DFT results

W (110), bare, reaction Hf(MeCp)2Me2 → C14H19Hf* + H* (by C-H scission; Hf(MeCp)2Me2 = dimethylbis(methylcyclopentadienyl)hafnium) at a full inhibitor layer of (dimethylamino)trimethylsilane (bound by SiMe3(NMe2) → SiC5H14N* + ½ H2; 2.0 per nm²), less one molecule per cell,, 1.48 nm² cell, gas at 10 Pa by transition-state theory on optB88-vdW//r²SCAN+rVV10 (remark: not checked against measurements; other bonds change too; with estimated vibrations) => log10 of the reverse rate constant in s⁻¹ at 250 °C 6.7, log10 of the reactive sticking coefficient at 250 °C 0.0